DFT results

When the reaction O-SiH2(NHtBu)* + H2O → O-SiH2(OH)* + tBuNH2 (co-reactant's ligand exchange; following O-H* + SiH2(NHtBu)2 → O-SiH2(NHtBu)* + tBuNH2; the grafted Si is bonded to one O of the surface) on a-SiO₂ surface, OH coverage 4.1 nm⁻² (1.45 nm² simulation cell) is calculated with r2SCAN+rVV10 (remark: one patch of a glass that a learned potential made), the lower bound on the magnitude of the imaginary frequency at the transition state is 497 1/cm.